Computed values

| formula | space group | system | functional | summed spin population Σρ(In) [electrons] | summed spin population Σρ(Mg) [electrons] | summed spin population Σρ(O) [electrons] |
|---|---|---|---|---|---|---|
| bixbyite In$_{2}$O$_{3}$ | #206 | vacancy–Mg defect pair ($\mathrm{V_{In}}$–$\mathrm{Mg_{In}}$), net charge -1, electron spin 1/2, host In sites with 6 bonds to O averaging 2.18 Å and 6 averaging 2.19 Å, symmetry close to C1 | HSE | 0.00 | 0.00 | 1.00 |